- tetragonal MnCo2Pt9 in P4/mmm: GGA-PBEsol near-Fermi-level density of states (DOS, window half-width ≈ 0.4 eV) 1.173 states/eV per atom, degree of spin polarisation around E_F -29.97 %, isotropic shear modulus μ (Hill approximation) 105.8 GPa, modulus of elasticity (Hill average) 279.4 GPa, c11 360.2 GPa, c12 207.3 GPa
- monoclinic TaSn3S4Te4 in Pm: optPBE-vdW near-Fermi-level density of states (DOS, window half-width ≈ 0.4 eV) 0.317 states/eV per atom
- Hf11Ru in Immm, -3.6% biaxial strain in the (010) plane, other dimensions held: r²SCAN near-Fermi-level density of states (DOS, window half-width ≈ 0.4 eV) 0.935 states/eV per atom, average in-plane normal stress (+ tensile, − compressive) -10.35 GPa
- V8CrMo3 in C2/m, +1% biaxial strain in the (100) plane: r²SCAN near-Fermi-level density of states (DOS, window half-width ≈ 0.4 eV) 1.157 states/eV per atom, strain energy per atom 2.897 meV per atom, average in-plane normal stress (+ tensile, − compressive) 2.951 GPa